1. diphosphorus trisulfide (#31): r2SCAN+rVV10 elastic constant C44 4.5 GPa, elastic constant C55 27.2 GPa, elastic constant C66 0.6 GPa